Simulation summary

| crystal | symmetry | functional | result |
|---|---|---|---|
| orthorhombic Ba4SrPbN2Bi2 | Cmmm | HSE06 hybrid DFT | formation energy -0.66 eV atom⁻¹ |
| HfZr5O6 | P-62m | r2SCAN meta-GGA | V/N 12.8 Å³ per atom |
| cubic Sr2YFeO6 (strontium yttrium iron oxide) | Fm-3m | r2SCAN+SOC | total magnetic moment per atom 0.30 μB per atom |
| Mg3Y4Ga | P4/mmm | DFT (PBEsol) | formation energy -0.24 eV atom⁻¹ |